| formula | space group | case | theory | substitution energy [eV] |
|---|---|---|---|---|
| zincblende beryllium selenide | F-43m, #216 | platinum incorporated on the beryllium sublattice (PtBe), 1 out of 27 | PET-OMat-S (machine-learned potential) | 3.3 |